hydrogen-terminated silicon (110) with one Si-H bond per top-layer atom, etch step (*Si)(*SiH)2SiH + H2(g) → (*SiH)2SiH2 + *SiH (H2 breaking the Si-Si back bond), A_cell = 1.25 nm² | r2SCAN+rVV10 | zero-point correction to the activation barrier (from the adsorbed state) 0.03 eV | zero-point correction to the transition-state energy (relative to the separated reactants) 0.06 eV | zero-point correction to the adsorption energy before reaction 0.03 eV | zero-point correction to the reaction energy (from the separated reactants to the product) 0.14 eV